DFT results

We ran r²SCAN on FeO6RuSc2 (C2/m, No. 12) and found that its ρ is 4.773 g/cc, its mean NN distance is 1.956 Å, its unit cell dimension a is 6.064 Å, its unit-cell parameter b is 5.107 Å, its unit-cell edge length c is 7.705 Å and its angle between the a and c axes of the conventional cell is 91.50 deg.
We ran r²SCAN on La5LuO9 (Cm, No. 8) and found that its ρ is 7.053 g/cc, its mean NN distance is 2.332 Å, its unit cell dimension a is 13.74 Å, its unit-cell parameter b is 3.935 Å, its unit-cell edge length c is 9.105 Å and its angle between the a and c axes of the conventional cell is 104.2 deg.
When B20 CoSi is calculated with PBEsol, the ρ is 6.846 g/cc, the mean NN distance is 2.298 Å, the unit cell dimension a is 4.387 Å and the ⟨d_NN⟩ (Co site, 13-fold coordination) is 2.511 Å. When CoSi (P213) is measured, the density is 6.592 g/cm³ (FeSi type, X-ray) and a = 4.447 Å (FeSi type (B20), X-ray diffraction).
We ran rVV10 on VMoS4 (C2/m) and found that its ρ is 4.235 g/cc, its mean NN distance is 2.394 Å, its unit cell dimension a is 13.10 Å, its unit-cell parameter b is 3.243 Å, its unit-cell edge length c is 5.622 Å and its angle between the a and c axes of the conventional cell is 115.4 deg.
We ran PBE on Ba2O6RuTa (P4/mmm, No. 123) and found that its ρ is 7.941 g/cc, its mean NN distance is 2.169 Å, its unit cell dimension a is 4.095 Å, its unit-cell edge length c is 8.137 Å and its ⟨d_NN⟩ (Ru site, 6-fold coordination) is 2.064 Å.
When antiperovskite CMgNi3 (-1.6% uniaxial strain parallel to [001]) is calculated with PBE, the ρ is 6.380 g/cc, the mean NN distance is 2.056 Å, the minimum first-shell coordination distance d_min of Ni is 1.879 Å, the largest Ni–ligand distance in the first coordination shell is 1.918 Å and the average Poisson strain is 0.407 %.
When BP (P6_3/mmc, No. 194) is calculated with r2SCAN+rVV10, the ρ is 2.149 g/cc, the mean NN distance is 1.847 Å, the unit cell dimension a is 3.199 Å, the unit-cell edge length c is 7.284 Å and the ⟨d_NN⟩ (P site, 3-fold coordination) is 1.847 Å. Experiment gives BP (cubic, F-43m) a density of 2.97 g/cm³.
When 2H-Se2W is calculated with rVV10, the ρ is 8.791 g/cc, the mean NN distance is 2.580 Å, the unit cell dimension a is 3.360 Å, the unit-cell edge length c is 13.21 Å and the ⟨d_NN⟩ (W site, 6-fold coordination) is 2.580 Å. Measurements on it find a density of 9.2 g/cm³ and a = 3.28 Å.